With r²SCAN, we obtain for intermetallic MnRu [Pm-3m] a Mn 3d orbital occupancy per atom of 5.5, an occupied Mn 3d band center relative to the Fermi level of -2.74 eV, a Ru 4d orbital occupancy per atom of 7.4 and an occupied Ru 4d band center relative to the Fermi level of -2.66 eV.

Calculations on Nb4Ni4Si7 [I4/mmm] with r²SCAN yield a Nb 4d orbital occupancy per atom of 4.5, an occupied Nb 4d band center relative to the Fermi level of -2.89 eV, a Ni 3d orbital occupancy per atom of 8.9, an occupied Ni 3d band center relative to the Fermi level of -3.15 eV, a Si 3p orbital occupancy per atom of 2.9 and an occupied Si 3p band center relative to the Fermi level of -4.72 eV.

With r²SCAN, we obtain for the barium bismuth tantalum oxide BaBiTaO6 [P-31c] a Ta 5d orbital occupancy per atom of 2.3, a DOS-weighted average of E − E_VBM over occupied Ta 5d states of -2.96 eV, an O 2p orbital occupancy per atom of 5.0 and a DOS-weighted average of E − E_VBM over occupied O 2p states of -1.59 eV.

With r²SCAN+U, we obtain for the thallium lead neptunium oxide Tl2PbNp3O12 [C2/m] an O 2p orbital occupancy per atom of 4.4 and a DOS-weighted average of E − E_VBM over occupied O 2p states of -2.48 eV.

With r²SCAN, we obtain for intermetallic Y2RuIn3 [P6_3/mmc] an In 5p orbital occupancy per atom of 2.3 and an occupied In 5p band center relative to the Fermi level of -2.89 eV.

Calculations on Ag3OsI2Br6 [C2/m] with r²SCAN+rVV10 yield an Ag 4d orbital occupancy per atom of 9.8, an occupied Ag 4d band center relative to the Fermi level of -3.16 eV, an Os 5d orbital occupancy per atom of 6.3, an occupied Os 5d band center relative to the Fermi level of -3.53 eV, an I 5p orbital occupancy per atom of 5.3 and an occupied I 5p band center relative to the Fermi level of -2.23 eV.

Calculations on intermetallic Sc4MgRhIr2 [R-3m] with r²SCAN yield a Sc 3d orbital occupancy per atom of 1.9, an occupied Sc 3d band center relative to the Fermi level of -2.40 eV, a Rh 4d orbital occupancy per atom of 8.4, an occupied Rh 4d band center relative to the Fermi level of -2.81 eV, an Ir 5d orbital occupancy per atom of 8.1 and an occupied Ir 5d band center relative to the Fermi level of -2.92 eV.

With r²SCAN, we obtain for intermetallic BaIr2Zn [R3m] a Ba 5p orbital occupancy per atom of 6.0, an occupied Ba 5p band center relative to the Fermi level of -13.87 eV, an Ir 5d orbital occupancy per atom of 8.2, an occupied Ir 5d band center relative to the Fermi level of -2.94 eV, a Zn 3d orbital occupancy per atom of 10 and an occupied Zn 3d band center relative to the Fermi level of -7.65 eV.

With r²SCAN, we obtain for intermetallic Ti4MoRu3 [P4/mmm] a Ti 3d orbital occupancy per atom of 2.8, an occupied Ti 3d band center relative to the Fermi level of -2.22 eV, a Mo 4d orbital occupancy per atom of 5.5, an occupied Mo 4d band center relative to the Fermi level of -1.88 eV, a Ru 4d orbital occupancy per atom of 7.4 and an occupied Ru 4d band center relative to the Fermi level of -2.75 eV.

With r²SCAN, we obtain for ScCo4Sn6 [I-42m] a Sc 3d orbital occupancy per atom of 1.8, an occupied Sc 3d band center relative to the Fermi level of -2.20 eV, a Co 3d orbital occupancy per atom of 8.1, an occupied Co 3d band center relative to the Fermi level of -1.83 eV, a Sn 5s orbital occupancy per atom of 1.4 and an occupied Sn 5s band center relative to the Fermi level of -7.93 eV.

With r²SCAN+rVV10, we obtain for the lithium lead lanthanum chloride LiPbLaCl6 [P-31c] a Pb 6s orbital occupancy per atom of 2.0, a DOS-weighted average of E − E_VBM over occupied Pb 6s states of -5.79 eV, a Pb 6p orbital occupancy per atom of 1.2, a La 5d orbital occupancy per atom of 1.5, a La 4f orbital occupancy per atom of 0.2 and a DOS-weighted average of E − E_VBM over occupied La 4f states of -1.34 eV.

Calculations on La8Si3Te4S [R-3m] with r²SCAN+rVV10 yield a Te 5s orbital occupancy per atom of 1.6, an occupied Te 5s band center relative to the Fermi level of -11.70 eV, a Te 5p orbital occupancy per atom of 4.4, an occupied Te 5p band center relative to the Fermi level of -3.42 eV, a S 3p orbital occupancy per atom of 4.6 and an occupied S 3p band center relative to the Fermi level of -4.27 eV.

With r²SCAN+rVV10, we obtain for KIBr [C2/m] a K 3p orbital occupancy per atom of 6.0, a DOS-weighted average of E − E_VBM over occupied K 3p states of -12.41 eV, an I 5p orbital occupancy per atom of 5.1, a DOS-weighted average of E − E_VBM over occupied I 5p states of -1.62 eV, a Br 4p orbital occupancy per atom of 5.7 and a DOS-weighted average of E − E_VBM over occupied Br 4p states of -1.42 eV.

With r²SCAN+rVV10, we obtain for Te3Br [P-1] a Te 5s orbital occupancy per atom of 1.9, a DOS-weighted average of E − E_VBM over occupied Te 5s states of -11.30 eV, a Te 5p orbital occupancy per atom of 3.8, a DOS-weighted average of E − E_VBM over occupied Te 5p states of -3.10 eV, a Br 4p orbital occupancy per atom of 5.5 and a DOS-weighted average of E − E_VBM over occupied Br 4p states of -2.27 eV.

Calculations on the rubidium copper palladium fluoride RbCuPdF5 [Pnma] with r²SCAN+U yield a Rb 4p orbital occupancy per atom of 6.0, a DOS-weighted average of E − E_VBM over occupied Rb 4p states of -9.57 eV, a Cu 3d orbital occupancy per atom of 9.1, a DOS-weighted average of E − E_VBM over occupied Cu 3d states of -4.39 eV, a Pd 4d orbital occupancy per atom of 8.4 and a DOS-weighted average of E − E_VBM over occupied Pd 4d states of -1.81 eV.

Calculations on K2SbB3O8 [P2_1/c] with r²SCAN yield a B 2p orbital occupancy per atom of 1.1, a DOS-weighted average of E − E_VBM over occupied B 2p states of -4.69 eV, an O 2p orbital occupancy per atom of 5.0 and a DOS-weighted average of E − E_VBM over occupied O 2p states of -2.62 eV.